DFT results

Formula; Space group; System; Theory; V/N [Å³ per atom]
Zn2NCl; Pna21; -; rev-vdW-DF2; 17
NiPdS₂; Pmmm, no. 47; -; DFT (PBE); 18
HfOsAl; Pnma, no. 62; -; DFT (r2SCAN); 17
Na₈MnO; P3̄m1, no. 164; -; DFT (r2SCAN); 31
Rb₃Cu₃Co₂S₆; C2, no. 5; -; DFT (r2SCAN); 21
Cs₂KAlSb₂; Ibam, no. 72; -; DFT (PBE); 43
Ti3ReFe4; Im-3m; -; DFT-LDA; 12
NbFeP; Pnma; -; DFT (PBE); 13
BaS2O7; P2/c; -; hybrid DFT (HSE06); 17
ZrSiP₂N₆; C2/c, no. 15; -; DFT (r2SCAN); 9
YAlTeO₆; P312, no. 149; -; hybrid DFT (HSE06); 12
AcSn₂Br₇; P2₁, no. 4; -; r²SCAN+rVV10; 35
FeBe₄Al; F4̄3m, no. 216; -; DFT (r2SCAN); 9
Mn₄VO₅; Immm, no. 71; -; r²SCAN+U; 11
Li₄UZrN₄; P3̄m1, no. 164; -; DFT (r2SCAN); 11
Na3Pb3Bi2; I4122; no spin; DFT (r2SCAN); 29